Calculated properties

LDA gives perovskite BaTiO3 with 2 interstitial H and 1 Ba vacancy in 8 formula units (lowest arrangement found, stress-free, space group P1, pseudocubic axes a ≤ b ≤ c) (remark: the same calculation in r2SCAN+rVV10 missed its lab check; the cell is polar, so this may be a frozen ferroelectric's response) a fractional soft-mode contribution to ε_ion along b of 0.27 and a soft-mode fraction of the ionic dielectric constant along c of 0.16.